Calculated properties

Formula	Space group	Case	Method	Remark	Result
La2Au	Pnma	(001) surface, 9.4 Å film	HSE03	doubtful: it includes the strain energy of another functional's geometry	E$_{surf}$ 0.81 J/m2
ordered Cd$_{0.2}$Hg$_{0.8}$Se	I$\bar{4}$	-	LDA	doubtful: it includes the strain energy of another functional's geometry	formation enthalpy -0.27 eV/atom
Zr$_{2}$AgAl	I4/mmm	-	GGA-PBEsol	-	mean atomic volume 19.0 A^3/atom
UO$_{2}$F$_{2}$	R$\bar{3}$m	isolated sheet, 3-layer-thick film	HISS+SOC	-	calculated VBM–CBM gap 5.96 eV
Tl$_{2}$Cr$_{2}$PbO$_{8}$	R$\bar{3}$m	cobalt incorporated on the chromium sublattice (CoCr), 1 out of 4	r2SCAN+rVV10	-	net magnetic moment of the simulation cell (spin only) 1 Bohr magnetons; largest atomic spin magnetic moment 0.422 Bohr magnetons
TiMoC	R3m	nitrogen incorporated on the carbon sublattice (NC) (site 2 of 2), 1 out of 8	HSE	-	ΔE$_{sub}$ -1.11 eV
NbVO5	P21/m	(010) surface, 3.7 Å film	HSE	-	calculated direct gap E$_{g}$,dir 3.903 eV
Ti$_{5}$AuIn$_{4}$	P4/mmm	neutral indium-on-titanium antisite defect (InTi) (site 2 of 3), 40-atom supercell, referenced to the pure elements	SevenNet-l3i5 (machine-learned potential)	-	formation energy E$_{f}$ 0.81 eV
MgCd$_{2}$STe$_{2}$	Imm2	(010) slab, d$_{slab}$ = 6.6 Å	r²SCAN	-	E$_{surf}$ 0.32 J/m2
HgZn3Se3Te	P3m1	neutral Te vacancy, 32-atom cell	HISS	-	calculated largest spacing between adjacent energy levels near the Fermi level 0.830 eV; calculated energy separation between the highest filled and lowest empty states 0.830 eV
Sc$_{6}$AgTe$_{2}$	P$\bar{6}$2m	(10$\bar{1}$0) slab, d$_{slab}$ = 20.2 Å	r2SCAN+rVV10	-	E$_{surf}$ 1.14 J/m2
SrCaAg	C2/m	(010) slab, d$_{slab}$ = 8.7 Å	r2SCAN+D3(BJ)	-	DOS within ~0.2 eV of E$_{F}$ 0.791 states/eV per atom
AcFBrI	R3m	isolated sheet, 1L nanosheet	HSE06+D3(BJ)	-	calculated VBM–CBM gap 4.68 eV
BaRhO$_{6}$I	P312	neutral hydrogen at an interstitial site (H$_\text{i}$), 27-atom supercell, referenced to the pure elements	HSE	doubtful: it includes the strain energy of another functional's geometry	formation energy E$_{f}$ 0.31 eV
ScRu$_{2}$CoGa$_{4}$	R$\bar{3}$m	-	PET-OMat-S (machine-learned potential)	without LO-TO splitting	highest-frequency Γ mode without LO–TO splitting 283 1/cm
Ta$_{10}$Nb	C2/m	-	SG4	-	calculated VBM–CBM gap 0.00 eV